DFT results

GGA-PBEsol gives a neutral Ge-on-Te antisite (site 2 of 3) in Ge7S2Se2Te3 (Cm) (56-atom cell) a mean outward displacement of first-shell atoms from the defect site of -0.247 Å and a maximum host-atom displacement Δr_max of 0.326 Å. GGA-PBEsol predicts that a (100) slab of orthorhombic zinc diphosphide (Pna2_1, No. 33) (9.2 Å thick film) has an electron affinity χ of 3.75 eV. r²SCAN predicts that the point defect H_O in rhombohedral LiFeC2O6 (R-3, No. 148) (1/24 substitution) (remark: not the ground state) has an a-axis length of 4.638 Å, a c lattice constant of 15.02 Å, an average distance from the dopant atom to the nearest neighboring atom of 1.106 Å and a per-atom volume change ΔV/V_0 of 1.064 %. GGA-PBEsol gives In6Ga2PtO8 (Fm-3m) a calculated largest energy gap near the Fermi level of 0.632 eV and a calculated E_gap (HOMO-LUMO) of 0.632 eV. GGA-PBEsol predicts that Hf5NbRu6 (Immm) has a lowest ω_opt(Γ) (< 0 if imaginary) of 97.00 cm-1. MVS gives a (100) slab of tetragonal LaRuNAs (P4/nmm, No. 129) (6.1 Å thick film) an electron work function of 3.35 eV. r²SCAN predicts that the (010) surface of ZrTaC2 (Pmmn) (4.6 Å film) has a surface energy per unit area of 1.81 J/m2. r2SCAN+SOC predicts that a (100) slab of perovskite zinc metagermanate (Pnma, No. 62) (10.1 Å thick film) has a valence band maximum below the vacuum level of 6.87 eV. HSE gives In substituting for Zn in Ba3Pd4Zn4 (I-42m) (1 in 12) a D(E) averaged from about 0.4 eV below to about 0.4 eV above E_F of 0.460 states/eV per atom. r²SCAN predicts that a (11-20) slab of hexagonal SrHSBr (P6_3mc, No. 186) (9.3 Å thick film) has a surface energy per unit area of 0.32 J/m2. HSE gives the neutral point defect Ti_W (site 1 of 3) in orthorhombic TiTa6W5 (Immm, No. 71) (24 atoms per supercell) a D(E) averaged from about 0.4 eV below to about 0.4 eV above E_F of 0.754 states/eV per atom. GGA-PBEsol gives rhombohedral AgSn2Sb (R-3m, No. 166) (remark: without LO-TO splitting) a highest-frequency Γ mode without LO–TO splitting of 123 cm-1.